{"formula": "LuBO3", "sg": "C2/m, no. 12", "case": "gap: HSE06, wavelength: 400, thickness: 500", "xc": "r²SCAN with independent particles and HSE06's gap, at 400 nm", "refractive index at 400 nm": 1.76, "birefringence at 400 nm": 0.052}